{"formula": "zinc-blende GeSi", "sg": "F-43m", "case": "N-for-Ge substitution (N_Ge)", "xc": "HSE06", "minimum N–Si interatomic distance in charge state 0 [Å]": 1.85, "Δr(N) from the lattice site, q = 0 [Å]": 0.53, "minimum N–Si interatomic distance in charge state -1 [Å]": 1.81, "Δr(N) from the lattice site, q = -1 [Å]": 0.71}